Q: What does DFT (PBEsol) give for randomly placed interstitial N atoms in Co (P63/mmc) (3.1 per 100 lattice sites, begun with parallel moments)?
A: The atomic RMSD from ideal lattice sites is 0.05 Å, the largest principal strain against the perfect crystal at equal volume (in any cell, uncertain by up to 2 points) is 0.1 % and the average number of cobalt atoms coordinating an interstitial is 6.

Q: What does DFT (PBEsol) give for random vacancies on the Ni sublattice of NiAl (No. 221) (6% of Ni sites, equivalent to 2.8 per 100 total lattice sites)?
A: The atomic RMSD from ideal lattice sites is 0.04 Å and the largest principal strain against the perfect crystal at equal volume (in any cell, uncertain by up to 2 points) is 0.3 %.

Task: estimate the DFT (PBEsol) result for hydrogen atoms randomly occupying carbon lattice sites in WC (No. 187) (6% of C sites, equivalent to 2.9 per 100 total lattice sites).
Answer: atomic RMSD from ideal lattice sites 0.03 Å and largest principal strain against the perfect crystal at equal volume (in any cell, uncertain by up to 2 points) 0.4 %

Q: What does DFT (PBEsol) give for random vacancies on the Si sublattice of V₃Si (No. 223) (25% of Si sites, equivalent to 6.2 per 100 total lattice sites) (remark: many defects may have changed form on relaxing)?
A: The atomic RMSD from ideal lattice sites is 0.50 Å and the largest principal strain against the perfect crystal at equal volume (in any cell, uncertain by up to 2 points) is 1.6 %.